First-principles data

Q: What does r²SCAN give for a WNi4 contact to ZnO(000-1)?
A: The specific interfacial energy is 2.12 J m⁻².

Task: estimate the r²SCAN result for a Mo2B contact to diamond(110).
Answer: specific interfacial energy 4.52 J m⁻²

Q: What does r²SCAN give for NiB on Ge(110)?
A: The specific interfacial energy is 0.66 J m⁻².

Task: estimate the r²SCAN result for a ScRh3 contact to InAs(001).
Answer: specific interfacial energy 0.01 J m⁻²

Q: What does r²SCAN give for a Ni3Sb contact to 4H-SiC(000-1)?
A: The specific interfacial energy is 1.02 J m⁻².

Q: What does r²SCAN give for a Sc5Si3 contact to Si(001), with Ga segregated at the interface?
A: The specific interfacial energy is 0.74 J m⁻².

Q: What does r²SCAN give for an Ir contact to ZnTe(001)?
A: The specific interfacial energy is 1.23 J m⁻².

Task: estimate the r²SCAN result for Nb3Os on 4H-SiC(000-1).
Answer: specific interfacial energy 1.75 J m⁻²